First-principles data

Sr3Sc2O6 (strontium scandium oxide) [#139] by r2SCAN => average volume per atom 15 Å3/atom